| Compound | Space group | Case | Theory | Remark | Result |
|---|---|---|---|---|---|
| bare monoclinic HfO2(001) | - | etch step Cl2(g) → Cl (on 1 Hf and 1 O) + Cl (on 2 Hf) (Cl2 breaking its Cl-Cl bond), 1.06 nm² cell | HSE06-D3(BJ)//r2SCAN+rVV10 | not checked against measurements; the surface is metastable, as it has a lower form | adsorption energy E$_{ads}$ prior to reaction, with negative values for exothermic adsorption -0.70 eV; reaction energy with the separated reactants as the zero of energy -2.00 eV |
| interstitial O in amorphous In-Ga-Zn oxide (In:Ga:Zn = 3:2:1) | - | at a site where it rests at charge 0 as a peroxide ion, with O bonded to Ga at 1.93 Å, In at 2.28 Å, and O bonded to In at 2.25 Å | DFT (r2SCAN) | a learned potential made the glass; not checked against measurements, and a related check on crystals missed; a single hole may be bound too weakly; one site in one model; includes a lasting rearrangement of the glass; a lower form of another sort isn't counted | charge-state transition level (0/-1) under the CBM -0.13 eV; charge-state transition level (0/-1) referenced to the VBM 1.57 eV |
| He–Ba pair (neutral atoms, isolated) | - | lowest electronic state found, relative to the separated-atom limit | scalar-relativistic LDA | not checked against measurements | energy relative to the separated atoms at R = 0.35 Å 670.1 eV; energy relative to the separated atoms at R = 0.4 Å 486.3 eV; energy relative to the separated atoms at R = 0.45 Å 364.6 eV; energy relative to the separated atoms at R = 0.5 Å 279.6 eV; energy relative to the separated atoms at R = 0.6 Å 170.3 eV; energy relative to the separated atoms at R = 0.7 Å 106.7 eV |
| (101)-oriented SiO$_{2}$ in the alpha-cristobalite phase with 4.9 surface F atoms per nm² | - | etch step (*O)3SiF + H(g) → (*O)2SiHF + *O• (H• breaking the Si-O back bond, from the Si side), supercell cross-section 1.63 nm² | transition-state theory on r2SCAN+rVV10 | this method missed its lab check on barriers; a lower path may exist; semilocal DFT tends to lower or remove radicals' barriers; the saddle may be that of another motion | log10 of the forward rate per vacant site (s⁻¹) from the gas at a reactant partial pressure of 1 Torr and 25 °C -27.3; log10 of the forward rate per vacant site (s⁻¹) from the gas at a reactant partial pressure of 1 Torr and 250 °C -13.4; log10 of the forward rate per vacant site (s⁻¹) from the gas at a reactant partial pressure of 1 Torr and 600 °C -6.1 |
| Ga$_{0.75}$Sc$_{0.25}$N (wurtzite), La content 8.33% of cation sites | - | 0 GPa, Ga$_{32}$Sc$_{12}$La$_{4}$N$_{48}$ quasirandom supercell, single configuration | DFT (PBEsol) | not checked against measurements | unit-cell dimension a 3.340 Å; lattice constant c 5.242 Å |
| the gas-phase protolysis AlCl3 + HN(CH3)2 → Al(N(CH3)2)Cl2 + HCl | - | - | collision-limit rate theory on ωB97M-V//ωB97X-D3(BJ) | this method missed its lab check on rates; no saddle was found, and the real rate may be far lower; the pair may be trapped as a complex | upper bound on log10 k$_{HPL}$ at 100 °C (k in cm³/molecule/s) -17.5; upper bound on log10 k$_{HPL}$ at 200 °C (k in cm³/molecule/s) -15.9; upper bound on log10 k$_{HPL}$ at 300 °C (k in cm³/molecule/s) -14.9; upper bound on log10 k$_{HPL}$ at 400 °C (k in cm³/molecule/s) -14.2 |
| anatase TiO2 with 2 Ta for Ti and 2 N for O in 8 formula units | - | lowest arrangement found, stress-free | DFT (LDA) | the same calculation in r2SCAN+rVV10 missed its lab check; these methods wrongly put other TiO2 phases below rutile | ΔE vs. rutile -60.0 meV per formula unit |
| wurtzite ZnO | P6$_{3}$mc | N at an interstitial site, total magnetic moment 0 μB for q = +3 and 1 μB for q = +2 | HISS | the same atoms are lower as another defect; one charge is never the lowest (negative U); such values missed their lab check | free-to-bound emission linewidth at 0 K (electron capture in charge state +3) 0.51 eV |
| intermediate in the aqueous cleavage of the Ge-O bond of GeH(GeH3)2-OH (a cluster model of germanium) by HCl | - | 3 further explicit waters, etchant at 1 mol/L, its parts already together, associative path; at this point: adduct | ωB97M-V/SMD//B3LYP-D4 | - | bond order (Wiberg) of the Ge–O linkage to the departing fragment 0.17; intrinsic atomic orbital (IAO) charge on the Ge center 0.37 e; IAO charge on the leaving O -0.76 e; Ge-Cl Wiberg bond order (new bond) 0.60 |
| cubic BN | - | Ta dopant on a B site, charge state 0, 2 unpaired spins | PBEsol (partly with r2SCAN force constants) + T-matrix and Boltzmann transport | the same calculation in r2SCAN missed its lab check; leaves out scattering by the defect's spin or reorientation; rough, as a distortion around the defect is nearly unstable; the force constants are rough | n$_{defect}$ for a 10% reduction in κ$_{L}$ at 300 K 4.4e+18 cm⁻³; n$_{defect}$ for a 50% reduction in κ$_{L}$ at 300 K 5.1e+19 cm⁻³ |
| aqueous SiCl$_{3}$-Cl + H2O reaction (Si–Cl cleavage assisted by HF) | - | extra explicit waters: 3, etchant: 1 M, mechanism: associative | r2SCAN-D4/SMD//B3LYP-D4 | this method missed its lab check | Gibbs energy of activation at 25 °C taken as the largest increase from the reactants or any preceding minimum 55.9 kJ mol⁻¹; log10 of the pseudo-first-order Eyring rate constant per bond in s⁻¹ at 25 °C and 1 mol/L etchant 3.0 |
| the gas-phase ion-pair formation e⁻ + WOCl4(C2H4) → WCl4(C2H4)⁺ + O⁻ + e⁻ | - | - | B2GP-PLYP-D3(BJ)//ωB97X-D3(BJ) | not checked against measurements | reaction threshold energy from thermochemistry at 0 K 12.58 eV |
| amorphous InGaZnO4 of low density (4.75 g/cm³) | - | O atom (bonded to 2 In and 1 Ga; 2.99 Å from the defect) at an O vacancy (charge 0; the missing O was bonded to 2 In and 1 Zn; nearest metals Zn at 1.6 Å, In at 1.9 Å, In at 2.5 Å, Ga at 3.0 Å and Ga at 3.5 Å) | DFT (r2SCAN) | not checked against measurements; a learned potential made the glass; with the core hole its sign may differ | initial-state contribution to the O 1s binding energy shift from the average over O atoms in the defect-free film -0.28 eV; ΔE$_{B}$(O 1s, initial state) with respect to the same site in the defect-free cell -0.22 eV |
| β-Si$_{3}$N$_{4}$(0001) with 6.0 surface NH$_{2}$ and 6.0 surface NH species per square nanometre | - | reaction N-H* + AlCl3 → N-AlCl2* + HCl (first ligand exchange), periodic surface cell, 1.50 nm² | HSE06-D3(BJ)//r2SCAN+rVV10 | not checked against measurements | E$_{ads}$ of the unreacted molecule (negative = bound) -2.56 eV; ΔE$_{rxn}$ from the separated reactants to the separated products -0.80 eV; best-site reaction energy including product desorption, from separated reactants to separated products (best of the sites found) -1.12 eV; reaction energy from separated reactants to adsorbed products, before desorption -1.24 eV; E$_{des}$ of the gaseous product 0.44 eV |
| O vacancy near the interface of m-HfO$_{2}$(001) on a-SiO$_{2}$ | - | d = 1.9 Å from interface 2 into a-SiO$_{2}$, local coordination 2 × Si | DFT (r2SCAN) | one site in one model; a metastable level in HSE06; the same calculation in HSE06 missed its lab check | ε(+1/0) − E$_{VBM}$ (monoclinic HfO$_{2}$) 0.43 eV |
| diamond cubic Si | Fd-3m | Fe–Zn defect pair (Fe$_{i}$–Zn$_{Si}$), charge -1, spin 3/2, about C3v symmetry, nucleus: Si with 4 Si at 2.34 to 2.36 Å, 4.8 Å from the atom with the most spin, mean of 3 alike | PBEsol on HSE06 geometries | - | spin density integrated over the atom's Voronoi cell 0.018 electrons |
| the gas-phase reaction InCl2(NEtMe) → InHCl2 + MeN=CHMe | - | - | CCSD(T)//PBE0-D3(BJ) | not checked against measurements | reaction enthalpy change, ΔH$_{rxn}$ (298 K) 79.9 kJ mol⁻¹ |
| the reaction CH2CHC* → CHCHC* + H* on Al/Sc-terminated Al3Sc(111) | - | - | harmonic transition-state theory on rev-vdW-DF2 | this method missed its lab check on barriers | log₁₀ of the forward rate constant k$_{f}$ (s⁻¹) at 200 °C 8.2; log₁₀ of the forward rate constant k$_{f}$ (s⁻¹) at 300 °C 9.0; log₁₀ of the forward rate constant k$_{f}$ (s⁻¹) at 400 °C 9.5; log10 of the reverse rate constant in s⁻¹ at 300 °C, per site at unit coverages 6.6 |
| elementary step CCHCH(O)CHCCC* + * → CCHCH(O)CHCC* + C* on Ru(10-11) | - | - | optB88-vdW//rev-vdW-DF2 | not checked against measurements | ΔE of reaction with adsorbates at infinite separation -0.76 eV |
| ZrBr$_{4}$ adsorbed on the hydroxylated (0001) surface of α-Al$_{2}$O$_{3}$, with 15.3 bridging OH groups per nm² | - | not dissociated, surface concentration 0.73E14 cm-2 | ωB97M-V//r2SCAN+rVV10 | not checked against measurements | adsorption energy (negative if bound) -2.99 eV |
| MoNI$_{2}$* on the Mo/N-terminated β-Mo$_{2}$N(001) surface | - | - | rev-vdW-DF2 | this method missed its lab check; some starts fell apart, so it may be short-lived | formation energy referenced to solid Mo and gas-phase HI, NH$_{3}$ and H$_{2}$ -3.60 eV |
| TaCl$_{2}$ on N-terminated ε-TaN(10-11) | - | - | rev-vdW-DF2 | - | net charge of the adsorbed species by Bader analysis 0.38 e; adsorbate-induced work function change, one adsorbate per 1.12 nm² 0.53 eV; ω$_{max}$ of the adsorbate (harmonic) 355 cm-1 |
| amorphous In-Zn oxide (In:Zn = 2:1) | - | 10 O atoms (those within 4 Å of the defect) at an O vacancy (charge 0; the missing O was bonded to 3 In and 1 Zn; nearest metals In at 1.7 Å, Zn at 1.8 Å, In at 2.2 Å, In at 3.0 Å and In at 3.3 Å) | DFT (r2SCAN) | not checked against measurements; a learned potential made the glass; it may ionize in a larger cell | site-averaged initial-state O 1s CLBE shift relative to the same sites without the defect 0.08 eV |
| zinc-blende InP | - | Sb dopant on an In site, q = +1, 1 unpaired spin, defect density 1e20 cm⁻³, without phonon-carrier scattering | HSE06 (partly with r2SCAN force constants) + T-matrix and Boltzmann transport | the same calculation in r2SCAN missed its lab check on dopants that give free carriers; the defect's scattering is probably a little low; leaves out scattering by the defect's spin or reorientation; from a small supercell, whose images affect the defect strongly | average phonon-defect scattering rate at 0.5 THz 0.38 ns⁻¹; average phonon-defect scattering rate at 1 THz 13 ns⁻¹; average phonon-defect scattering rate at 1.5 THz 130 ns⁻¹; average phonon-defect scattering rate at 2 THz 49 ns⁻¹; average phonon-defect scattering rate at 3 THz 18 ns⁻¹ |
| Mg and Hf co-doped wurtzite AlN (16.7% and 16.7% of cation sites, respectively) | - | single-domain (0001) epitaxial film, -2% biaxial strain, alloy modeled by one Al$_{32}$Mg$_{8}$Hf$_{8}$N$_{48}$ SQS | DFT (PBEsol) | not checked against measurements | piezoelectric coefficient e$_{33}$ 1.81 C/m²; piezoelectric coefficient e$_{31}$ -0.74 C/m²; piezoelectric coefficient e$_{15}$ -0.46 C/m²; e31,f -1.58 C/m² |
| AlN (wurtzite), B content 8.33% of cation sites | - | (0001) film, in-plane biaxial strain +3%, a single quasi-random Al$_{44}$B$_{4}$N$_{48}$ configuration | DFT (PBEsol) | the same calculation in r2SCAN+rVV10 missed its lab check | electromechanical coupling factor kt² 16.3 % |
| SiH$_{3}$SiH$_{2}$SiH$_{2}$ adsorbed on δ-Ni$_{2}$Si(100) (b < a < c setting) with Ni termination | - | - | optB88-vdW//rev-vdW-DF2 | the same calculation in rev-vdW-DF2 missed its lab check; an adsorbate has partly split | ΔE$_{f}$ [SiH$_{4}$(g)/H$_{2}$(g) reference] -3.29 eV |
| initially bare monoclinic ZrO2(-111), after replacing 0.8 O per nm² by 2 Br each | - | reaction O(surface) + Br2(g) → 2 Br(surface) + 1/2 O2(g), 1.33 nm² cell | RPBE//r2SCAN+rVV10 | not checked against measurements | average reaction energy from zero to this coverage 0.04 eV |
| the gas-phase reaction ZnCl(OMe) → ZnCl + OMe | - | - | a collision-limit estimate on PBE0-D3(BJ) | not checked against measurements | log₁₀ of the upper-bound high-pressure-limit rate coefficient in s⁻¹ at 200 °C -17.1; log₁₀ of the upper-bound high-pressure-limit rate coefficient in s⁻¹ at 300 °C -11.0; log₁₀ of the upper-bound high-pressure-limit rate coefficient in s⁻¹ at 400 °C -6.7 |
| gas-phase reaction Hf(MeCp)2(CH3)2 + Si(NH2)4 → Hf(NHSi(NH2)3)(MeCp)2(CH3) + CH4 | - | second reactant: a molecular model of an amino group; surface modeled: silicon nitride | transition-state theory with Eckart tunneling on ωB97M-V//ωB97X-D3(BJ) | not checked against measurements | log10 of the reaction efficiency k/k$_{coll}$ at 100 °C in the high-pressure limit -15.9; log10 of the reaction efficiency k/k$_{coll}$ at 200 °C in the high-pressure limit -14.3; log10 of the reaction efficiency k/k$_{coll}$ at 300 °C in the high-pressure limit -13.1; log10 of the reaction efficiency k/k$_{coll}$ at 400 °C in the high-pressure limit -12.3 |
| *CCF$_{3}$ → *CCF$_{2}$ + *F over Ir(111) | - | - | RPBE//rev-vdW-DF2 | - | activation barrier relative to the adsorbed reactant 1.31 eV |
| dissociation of adsorbed MoBr$_{2}$ into MoBr* and Br* on Si-terminated Mo$_{3}$Si(110) | - | - | harmonic transition-state theory on optB88-vdW//rev-vdW-DF2 | the same calculation in rev-vdW-DF2 missed its lab check on barriers | log₁₀ of the forward rate constant k$_{f}$ (s⁻¹) at 200 °C 8.8; log₁₀ of the forward rate constant k$_{f}$ (s⁻¹) at 300 °C 9.5; log₁₀ of the forward rate constant k$_{f}$ (s⁻¹) at 400 °C 10.0; log10 of the reverse rate constant in s⁻¹ at 300 °C, per site at unit coverages 11.7 |